Task: estimate the r²SCAN result for a (001) slab of CoNiGeSi (P21/m) (5.9 Å film).
Answer: surface formation energy 1.72 J m-2

Task: estimate the GGA-PBEsol result for a (100) slab of TiTaGe2Si2 (C2) (6.4 Å film).
Answer: surface formation energy 1.96 J m-2

Task: estimate the GGA-PBE result for the (100) surface of MgSiO3 (C2/m) (18.8 Å film).
Answer: surface formation energy 0.12 J m-2

Q: What does GGA-PBEsol give for a (001) slab of rock-salt KF (10.8 Å film)?
A: The surface formation energy is 0.26 J m-2.